DFT results

## wurtzite ZnO (space group P63mc), Mo on Zn's site, in its lowest form at each charge
r2SCAN meta-GGA results
remark: not checked against measurements
V_rel (q = +3, EF = VBM): 18.3 Å³
trace of the relaxation volume tensor for q = +3, EF at the CBM: 23.3 Å³
biaxial strain coefficient of the formation energy ((001) plane, tensile strain positive) in charge state +3, Fermi energy at the valence-band maximum: -259 meV/%
strain derivative of the defect formation energy for uniaxial stress along [100] (tensile strain positive), charge state +3, EF at the VBM, minimum over defect orientations: -70 meV/%
upper limit over orientations of the formation energy vs. tensile strain slope, uniaxial stress along [100], charge +3, Fermi energy at the valence band edge: -65 meV/%

## gaseous IrMe3, name: trimethyliridium
ωB97X-D3(BJ) results
stockholder (Hirshfeld) charge on Ir: 0.20 e
Hirshfeld partial charge on each Me ligand: -0.07 e

## amorphous In-Ga-Zn oxide (In:Ga:Zn = 1:2:1), O atom (bonded to 3 Ga; 2.92 Å from the defect) at an O vacancy (charge 0; the missing O was bonded to 3 Ga; nearest metals Ga at 1.6 Å, Ga at 1.8 Å, Ga at 2.4 Å, Zn at 2.7 Å and Ga at 3.5 Å)
r2SCAN meta-GGA results
remark: not checked against measurements; a learned potential made the glass; with the core hole its sign may differ
O 1s XPS binding energy shift (initial-state approximation) referenced to the mean of all O sites in the defect-free film: 0.08 eV
initial-state chemical shift of the O 1s XPS binding energy from the same atom's defect-free value: 0.21 eV

## reaction Ru(tmm)(CO)3(g) + 7 N2O(g) → Ru(s) + 3 CO2(g) + 4 CO(g) + 3 H2(g) + 7 N2(g), tmm: trimethylenemethane
ωB97M(2) with measured sublimation enthalpies results
remark: the same calculation in ωB97M-V missed its lab check
ΔH_rxn(298 K): -18.29 eV

## Si(110), with one H on each top Si atom, reaction Si-H* + Si2H6 → Si-SiH2(SiH3)* + H2, 1.25 nm² cell
ωB97M-V//r2SCAN+rVV10 results
remark: not checked against measurements
E(adsorbed products) − E(separated reactants): -0.21 eV
reaction energy including product desorption, relative to the separated reactants: -0.16 eV
reaction energy for desorption of the gaseous product: 0.06 eV

## InGaZnO4 in the amorphous phase, O atom (neighbours Ga at 1.85 Å (which has 4 O), Zn at 1.87 Å (3 O), Zn at 1.95 Å (4 O); 3.82 Å from the defect) at an O vacancy holding one H (charge +1; as H on metal; the missing O was bonded to 2 In and 1 Zn; nearest metals In at 2.0 Å, In at 2.2 Å, Zn at 2.6 Å, Ga at 3.4 Å and Ga at 3.6 Å)
HSE06 on r2SCAN geometries results
remark: such values missed their lab check; a learned potential made the glass; includes a lasting rearrangement of the glass
C_Q (e²qQ/h) of ¹⁷O: 4.46 MHz
asymmetry parameter of the nuclear quadrupole interaction: 0.18

## bimolecular surface reaction of MoO2Br2 and SiH3 adsorbates to MoO2Br and SiH3Br adsorbates on the (111) face of molybdenum
RPBE//rev-vdW-DF2 results
remark: this method puts whole depositions too far uphill
reaction energy relative to isolated adsorbed species, without coadsorbate interactions: 1.37 eV

## alpha-aluminium oxide, Sb at the Al position, charge -3, spin 1/2, about C1 symmetry, nucleus: Al with 6 O at 1.86 to 2.06 Å, 2.75 Å from the atom with the most spin
HSE06 hybrid DFT results
remark: this charge is never the stable one
²⁷Al quadrupolar coupling constant: 4.28 MHz
nuclear quadrupole coupling asymmetry η: 0.36
spin density integrated over the atom's Voronoi cell: 0.092 electrons
site-projected net spin of s character (PAW sphere): 0.010 electrons
p-orbital spin population in the atom's PAW sphere: 0.015 electrons
atomic d spin population ρd (PAW sphere): 0.010 electrons

## gas-phase protolysis IrCp(CO)2 + CH3OH → Ir(CH3O)(CO)2 + CpH
transition-state theory with Eckart tunneling on PBE0-D3(BJ)//ωB97X-D3(BJ) results
remark: the same calculation in ωB97M-V missed its lab check on rates
decadic logarithm of the reaction rate constant in cm³ per molecule per second at 100 °C in the high-pressure limit: -30.4
decadic logarithm of the reaction rate constant in cm³ per molecule per second at 200 °C in the high-pressure limit: -25.8
decadic logarithm of the reaction rate constant in cm³ per molecule per second at 300 °C in the high-pressure limit: -23.0
decadic logarithm of the reaction rate constant in cm³ per molecule per second at 400 °C in the high-pressure limit: -21.5

## clean (0001) facet of Co, tetrakis(dimethylamido)hafnium adsorbed on a full inhibitor layer of 3-hexyne (bound by hexyne → C6H9* + ½ H2; 3.4 per nm²), 1.47 nm² cell
rev-vdW-DF2//r2SCAN+rVV10 results
remark: not checked against measurements
adsorption energy of the intact molecule, negative when bound: -0.65 eV

## GaF3(01-12) at its fivefold site, reaction Ga(NMe2)* + 2 F* → Ga vacancy + GaF2(NMe2)(g) at a top Ga atom (originally bonded to 5 F), 2.01 nm² cell
rev-vdW-DF2//r2SCAN+rVV10 results
remark: not checked against measurements; a state may be metastable; a structure isn't fully relaxed; its electronic state is in doubt
E_des(etch product): 2.68 eV

## gas-phase reaction SiI3OC(CH3)(CHC(CH3)(O)) → CH3C(O)CHCCH2 + SiI3OH
PBE0-D3(BJ) results
imaginary frequency of the transition state (magnitude): 1014 cm⁻¹
stretched C-H bond length in the TS geometry (bond breaking): 1.195 angstrom
stretched C-O bond length in the TS geometry (bond breaking): 2.337 angstrom
dTS(O-H), forming bond: 1.55 angstrom

## a free-standing (111) film of 6 cation layers cut from polar orthorhombic (Pca21) ZrO2, polar axis c, bare
r2SCAN+rVV10 results
remark: not checked against measurements; includes the effect of the field from its faces' net charge
excess normal force per unit width per face along the 7.17 Å cell edge (positive in tension): 2.63 N/m
surface excess stress per side of the slab, at right angles to the 7.17 Å cell axis (negative if compressive): 2.58 N/m
magnitude of the excess shear stress per face along the 7.17 Å cell edge: 0.44 N/m

## gaseous SeHMe, name: hydrido(methyl)selenium
binary-encounter-Bethe (BEB) theory on Hartree-Fock orbitals with an ωB97M-V threshold results
remark: not checked against measurements
total EI cross section (70 eV): 7.71 Å²
total EI cross section (100 eV): 7.24 Å²
total EI cross section (200 eV): 5.44 Å²
total EI cross section (500 eV): 3.06 Å²
total EI cross section (1000 eV): 1.82 Å²

## PtBi2 (space group Pbca), r2SCAN structure, axes a < b < c
HSE06 + Boltzmann transport with a constant relaxation time results
remark: the same calculation in r2SCAN missed its lab check on Hall coefficients for a constant mean free path; without dispersion, so weakly bound layers or chains may lie too far apart
ordinary RH at 295 K (H ∥ a, low-field limit, negative if electron-like): -11.7 ×10⁻¹⁰ m³/C
ordinary Hall coefficient R0 at 295 K in a weak field parallel to b (negative for electron-like carriers): -18.3 ×10⁻¹⁰ m³/C
ordinary Hall resistivity per unit field ρH/B at 295 K for weak B along c (negative for electron-like conduction): -12.1 ×10⁻¹⁰ m³/C
direction-averaged ordinary low-field Hall coefficient RH at 295 K (negative for electrons): -14.0 ×10⁻¹⁰ m³/C

## zinc-blende gallium(III) arsenide (space group F-43m, cubic), Li at the Ga position, charge -2
HSE06 hybrid DFT results
remark: from a small supercell, whose images affect the defect strongly
direction-independent on-site spring constant k of lithium: 4.8 eV/Å²